Computed values

| compound | symmetry | case | method | result |
|---|---|---|---|---|
| FeSi-type OsSi | P213 | at 600 K | r²SCAN | cubic force at classical thermal amplitudes (% of harmonic) 18; percent 4-phonon contribution to τ⁻¹ of heat-carrying phonons 10; coherence contribution to lattice thermal conductivity in percent 2 |
| Ga(SO4)F | P-1 | at 300 K | r²SCAN | intragrain lattice thermal conductivity along a for a grain size of 100 nm 4.2 W/m·K; κL ∥ b (within one 100 nm grain) 3.2 W/m·K; κL along c in a single 100 nm grain 3.6 W/m·K |
| CuHg2BS4 | I-4, no. 82 | - | r²SCAN | centroid of the Cu-projected phonon DOS 114 cm⁻¹; centroid of the Hg-projected phonon DOS 57 cm⁻¹; centroid of the B-projected phonon DOS 541 cm⁻¹; centroid of the S-projected phonon DOS 276 cm⁻¹ |
| Nb2Sn | I4/mmm | - | PBEsol+SOC | Tc with μ* = 0.10 0.11 K; Tc with μ* = 0.16 0.00 K |